Computed values

franklinite (ZnFe2O4) by r²SCAN+U -> average on-site force constant of Zn 157 N/m, average on-site force constant of Fe 247 N/m, average on-site force constant of O 199 N/m
Bi2ZnPdO6 in R3, No. 146 by DFT (r2SCAN) -> position of the strongest infrared absorption band 201 cm^-1, intensity of the strongest IR band 1334 km/mol, total integrated IR intensity 8383 km/mol, highest LO frequency of the IR-active modes 617 cm^-1
HfTa3C4 in Pm-3m, No. 221 by DFT (r2SCAN) -> pressure shift rate of the highest-frequency vibrational mode 2.7 cm-1/GPa, mode gamma of the highest-energy phonon 1.30, minimum Grüneisen coefficient of vibrational modes with wavenumbers of at least 50 cm-1 1.3, B0 315 GPa
Ir2HfAl in I4/mmm by PBEsol+SOC -> λe-ph 0.24, partial λ of the lowest three phonon branches relative to λ_tot 65 %, SC transition temperature (Tc) 0.00 K, anisotropic superconducting transition temperature 0.00 K, phonon-enhanced Sommerfeld coefficient 2.4 mJ/(K² mol of formula units), Fermi-level density of states g(EF) summed over spin 0.21 per eV per atom
B2 CaO by DFT (r2SCAN) -> electron Fröhlich coupling constant 2.74, Eb (electron polaron) 191 meV, electron polaron effective mass 1.3 mₑ, Frohlich coupling strength for holes 3.13, polaronic binding energy of a hole 219 meV, polaron effective mass mp* (holes) 2.0 mₑ
ordered Sn0.25Ge0.5Si0.25 in I-42d, No. 122, free carriers (electrons) by HSE06+SOC -> Seebeck coefficient at 900 K and a carrier concentration of 1e+18 cm⁻³ -611 μV K⁻¹, Seebeck coefficient at 900 K and a carrier concentration of 1e+19 cm⁻³ -462 μV K⁻¹, Seebeck coefficient at 900 K and a carrier concentration of 1e+20 cm⁻³ -271 μV K⁻¹, Seebeck coefficient at 900 K and a carrier concentration of 1e+21 cm⁻³ -116 μV K⁻¹
hexagonal GdInO3, O 1s core-level photoemission by hybrid DFT (HSE06) -> binding energy with respect to the top of the valence band 526.33 eV
wolframite-type GaNbO4 by DFT (r2SCAN) -> calculated direct gap Eg^dir 3.72 eV
WMoTe3Se in P3m1, No. 156, temp. 600 K by r²SCAN+rVV10 -> lattice contribution to the thermal conductivity 10 W m⁻¹ K⁻¹, isotopically pure κph 10 W m⁻¹ K⁻¹, lattice thermal conductivity including grain-boundary scattering (100 nm grains) 6.2 W m⁻¹ K⁻¹, lattice contribution to the thermal diffusivity 6.0 mm²/s, volumetric specific heat at constant volume 1.68 MJ/(m³ K), anharmonic linewidth/frequency (heat-capacity-weighted, %) 0.76
CrVS3 in P2_1/m, No. 11, temp. 600 K by DFT (r2SCAN) -> κ_lat (a axis) 4.0 W m⁻¹ K⁻¹, lattice contribution to the b-axis thermal conductivity 7.9 W m⁻¹ K⁻¹, κL,c 3.5 W m⁻¹ K⁻¹
BaRh2B2 in I4/mmm, No. 139 by DFT (r2SCAN) -> axial strain εa (%) at a volume strain of 1% 0.20, percent expansion of the c axis for 1% volume expansion 0.60
BaSeS3 in Pnma, No. 62 by r²SCAN+rVV10 -> root mean square displacement (RMSD) of S along the crystallographic a axis at 298 K 0.135 Å, rms displacement of S along the b axis at 298 K 0.116 Å, u_rms of S along c at 298 K 0.118 Å
Ca4SbAsO in I4mm by DFT (r2SCAN) -> calculated direct gap Eg^dir 1.70 eV, calculated band gap in the presence of spin-orbit coupling 1.37 eV
Nd4N2Te3 in Pnma, at 600 K by r²SCAN+rVV10 -> κL along a in a single 100 nm grain 0.52 W m⁻¹ K⁻¹, single-grain lattice thermal conductivity κl (b axis, 100 nm grain) 0.99 W m⁻¹ K⁻¹, c-axis κph within one 100 nm crystallite 0.55 W m⁻¹ K⁻¹
CH3LiO3 in Pna2_1, No. 33 by r²SCAN and r²SCAN+rVV10 -> refractive index na (E ∥ a) 1.509, refractive index nb (E ∥ b) 1.378, refractive index for light polarized along the c axis 1.537
Cs2CeCl6 in P-3m1, No. 164 by r²SCAN+rVV10 -> average on-site force constant of Cs 23 N/m, average on-site force constant of Ce 235 N/m, average on-site force constant of Cl 55 N/m